Formula & System & Theory & Remark & Bader charge of the reacting O atom at the transition state [e] & Bader charge of the reacting H atom at the transition state [e] & Bader charge of the reacting Hf atom at the transition state [e] & Bader charge of the reacting Cl atom at the transition state [e] \\
\hline
amorphous SiO$_{2}$ after drying, with exposed, strained Si and a free OH coverage of 1.4 per nm² & reaction O-H* + HfCl4 → O-HfCl3* + HCl at a full inhibitor layer of (dimethylamino)trimethylsilane (bound by SiMe3(NMe2) → SiC3H9* + C2H6N*; 0.7 per nm²), 1.45 nm² supercell & r²SCAN+rVV10 & one patch of a glass that a learned potential made; the slab has a lower form & -1.48 & 0.49 & 2.48 & -0.51 \\